## Ca6IrZn2 (P2_1/c, #14)
r²SCAN results
Vzz at the Ir nucleus: 5.60 ×10²¹ V/m²
electric field gradient asymmetry η at the iridium nucleus: 0.55
magnitude of the Ir quadrupole coupling constant: 110 MHz
highest Ir NQR frequency: 58.0 MHz

## BaAuIn2Ga (I4mm, #107)
r²SCAN results
Vzz at the Au nucleus: -8.95 ×10²¹ V/m²
electric field gradient asymmetry η at the gold nucleus: 0.00

## Sr3AuGa (C2/m, #12)
r²SCAN results
Vzz at the Au nucleus: -8.84 ×10²¹ V/m²
electric field gradient asymmetry η at the gold nucleus: 0.81
magnitude of the Au quadrupole coupling constant: 117 MHz
highest Au NQR frequency: 64.5 MHz

## Sr2LaOsO6 (P21/c)
r²SCAN results
Vzz at the Os nucleus: 2.17 ×10²¹ V/m²
electric field gradient asymmetry η at the osmium nucleus: 0.64
magnitude of the Os quadrupole coupling constant: 45.2 MHz
highest Os NQR frequency: 24.1 MHz

## NaIrH2Cl8 (C2/m, #12)
r²SCAN+rVV10 results
Vzz at the Ir nucleus: 28.5 ×10²¹ V/m²
electric field gradient asymmetry η at the iridium nucleus: 0.05

## Fr2AuBr7 (I4/mmm, #139)
r²SCAN+rVV10 results
Vzz at the Au nucleus: 4.87 ×10²¹ V/m²
electric field gradient asymmetry η at the gold nucleus: 0.00
magnitude of the Au quadrupole coupling constant: 64.4 MHz
highest Au NQR frequency: 32.2 MHz

## CoRhIr2 (I4/mmm, #139)
r²SCAN results
Vzz at the Ir nucleus: 4.41 ×10²¹ V/m²
electric field gradient asymmetry η at the iridium nucleus: 0.00
magnitude of the Ir quadrupole coupling constant: 87.0 MHz
highest Ir NQR frequency: 43.5 MHz

## Rb2HgPaCl6 (R3, #146)
r²SCAN+rVV10 results
Vzz at the Hg nucleus: 1.95 ×10²¹ V/m²
electric field gradient asymmetry η at the mercury nucleus: 0.00
magnitude of the Hg quadrupole coupling constant: 18.3 MHz
highest Hg NQR frequency: 9.14 MHz

## La2Pd3PtZn4 (P-4m2, #115)
r²SCAN results
Vzz at the Pt nucleus: 10.5 ×10²¹ V/m²
electric field gradient asymmetry η at the platinum nucleus: 0.00

## PtIrTe3 (R-3m)
r²SCAN+rVV10 results
Vzz at the Pt nucleus: 3.88 ×10²¹ V/m²
electric field gradient asymmetry η at the platinum nucleus: 0.00
Vzz at the Ir nucleus: 7.22 ×10²¹ V/m²
electric field gradient asymmetry η at the iridium nucleus: 0.00
magnitude of the Ir quadrupole coupling constant: 142 MHz
highest Ir NQR frequency: 71.2 MHz

## AuInBi (C2/m)
r²SCAN+rVV10 results
Vzz at the Au nucleus: 10.9 ×10²¹ V/m²
electric field gradient asymmetry η at the gold nucleus: 0.02
magnitude of the Au quadrupole coupling constant: 144 MHz
highest Au NQR frequency: 71.8 MHz

## K2HgCdBr6 (R3, #146)
r²SCAN+rVV10 results
Vzz at the Hg nucleus: 3.43 ×10²¹ V/m²
electric field gradient asymmetry η at the mercury nucleus: 0.00
magnitude of the Hg quadrupole coupling constant: 32.1 MHz
highest Hg NQR frequency: 16.0 MHz

## La5Ir3In2 (I2_13, #199)
r²SCAN results
Vzz at the Ir nucleus: 34.0 ×10²¹ V/m²
electric field gradient asymmetry η at the iridium nucleus: 0.93
magnitude of the Ir quadrupole coupling constant: 671 MHz
highest Ir NQR frequency: 381 MHz

## Sr2CuAu (P2_1/m, #11)
r²SCAN results
Vzz at the Au nucleus: 15.1 ×10²¹ V/m²
electric field gradient asymmetry η at the gold nucleus: 0.74

## Ac4Ir2Se (R-3m)
r²SCAN+rVV10 results
Vzz at the Ir nucleus: -2.77 ×10²¹ V/m²
electric field gradient asymmetry η at the iridium nucleus: 0.00
magnitude of the Ir quadrupole coupling constant: 54.6 MHz
highest Ir NQR frequency: 27.3 MHz

## CaLuAuTe3 (P2_1/m, #11)
r²SCAN+rVV10 results
Vzz at the Au nucleus: 11.1 ×10²¹ V/m²
electric field gradient asymmetry η at the gold nucleus: 0.58
magnitude of the Au quadrupole coupling constant: 147 MHz
highest Au NQR frequency: 77.7 MHz

## BaPtAu3 (P6_3/mmc, #194)
r²SCAN results
Vzz at the Au nucleus: -37.4 ×10²¹ V/m²
electric field gradient asymmetry η at the gold nucleus: 0.37
magnitude of the Au quadrupole coupling constant: 495 MHz
highest Au NQR frequency: 253 MHz

## Ti3Ir2Au (P4/mmm, #123)
r²SCAN results
Vzz at the Ir nucleus: 4.92 ×10²¹ V/m²
electric field gradient asymmetry η at the iridium nucleus: 0.00
magnitude of the Ir quadrupole coupling constant: 97.2 MHz
highest Ir NQR frequency: 48.6 MHz
Vzz at the Au nucleus: -3.63 ×10²¹ V/m²
electric field gradient asymmetry η at the gold nucleus: 0.00

## Y2HfIr2In3 (Amm2)
r²SCAN results
Vzz at the Hf nucleus: 30.8 ×10²¹ V/m²
electric field gradient asymmetry η at the hafnium nucleus: 0.01
magnitude of the Hf quadrupole coupling constant: 2507 MHz
highest Hf NQR frequency: 537 MHz

## AuTeCl7 (P-1, #2)
r²SCAN+rVV10 results
Vzz at the Au nucleus: -5.24 ×10²¹ V/m²
electric field gradient asymmetry η at the gold nucleus: 0.67
magnitude of the Au quadrupole coupling constant: 69.3 MHz
highest Au NQR frequency: 37.1 MHz

## La4IrPS2 (P2/m, #10)
r²SCAN+rVV10 results
Vzz at the Ir nucleus: 29.3 ×10²¹ V/m²
electric field gradient asymmetry η at the iridium nucleus: 0.20
magnitude of the Ir quadrupole coupling constant: 579 MHz
highest Ir NQR frequency: 291 MHz

## YNiAuSi2 (I-4m2)
r²SCAN results
Vzz at the Au nucleus: -2.75 ×10²¹ V/m²
electric field gradient asymmetry η at the gold nucleus: 0.00
magnitude of the Au quadrupole coupling constant: 36.4 MHz
highest Au NQR frequency: 18.2 MHz
Vzz at the Si nucleus: -0.94 ×10²¹ V/m²

## Zr3Tc2Au (P4/mmm, #123)
r²SCAN results
Vzz at the Au nucleus: -18.8 ×10²¹ V/m²
electric field gradient asymmetry η at the gold nucleus: 0.00

## BaSr3Zn (C2/m, #12)
r²SCAN results
Vzz at the Ba nucleus: -4.85 ×10²¹ V/m²
electric field gradient asymmetry η at the barium nucleus: 0.54
magnitude of the Ba quadrupole coupling constant: 27.7 MHz
highest Ba NQR frequency: 14.5 MHz
Vzz at the Zn nucleus: 2.60 ×10²¹ V/m²
electric field gradient asymmetry η at the zinc nucleus: 0.55